Q: What does DFT (r2SCAN) give for trigonal VWS₂Te₂ (space group P3m1)?
A: The density of states within about 0.2 eV of the Fermi energy is 0.159 states/eV per atom, the spin polarization near the Fermi level is 28.83 % and the largest local magnetic moment (spin contribution) is 1.030 μ_B.